Computed values

Formula & Symmetry & Theory & Remark & Formation energy from the elements [eV atom⁻¹] \\
\hline
SnCu$_{2}$GeAs$_{4}$ & I$\bar{4}$ & optPBE-vdW & - & 0.01 \\
NiAl5 & P-3m1 & hybrid DFT (HSE06) & - & -0.17 \\
SnZrHf$_{2}$Se$_{4}$S$_{4}$ & C2/m & rev-vdW-DF2 & doubtful: it includes the strain energy of another functional's geometry & -1.21 \\
InPt$_{6}$Ge & P4/mmm & DFT-PBEsol & - & -0.34 \\
Mg2Pd3Sn2 & R3m & DFT-PBEsol & - & -0.66 \\
HfMg$_{2}$Ge$_{3}$O$_{10}$ & Cm & DFT (r2SCAN) & - & -2.40 \\
ZnCd$_{5}$S$_{2}$Te$_{4}$ & P3m1 & DFT (r2SCAN) & - & -0.62 \\
TlAuYLi & F$\bar{4}$3m & DFT (LDA) & - & -0.65 \\